Calculated properties

A surface Al atom (bonded to 9 Al, and to Ru of the adsorbate; 0.1 Å above the adsorbate-free surface's top heavy atom) beside the adsorbed product of the step RuCp2 → Ru(C5H5)* + C5H5* on bare Al(111) slab (adsorbed at an areal density of 0.91/nm²) was studied in r2SCAN+rVV10 (remark: the product may have lower forms), where its min. Al-Al bond distance equals 2.85 Å, its maximum Al–Al bond length equals 2.99 Å and its d(Al–Ru_ads) equals 2.54 Å.